Simulation summary

r2SCAN+rVV10 predicts that a (0001)-cut slab of B4 (wurtzite, P63mc) GaN with 6 cationic layers and vacuum on both sides (2×2 lateral supercell (A = 35 Å²), F⁻ anions added on the positive polar face and H⁺ cations on the negative one, 3 per face) (remark: not checked against measurements) has a longitudinal surface stress along the 6.37 Å edge of the surface cell (negative if compressive) of 1.13 N/m, a surface stress τ transverse to the 6.37 Å unit-cell edge (τ > 0 tensile) of 1.16 N/m and a shear surface stress abs(f12) (axis 1 along the 6.37 Å lattice vector) of 0.01 N/m.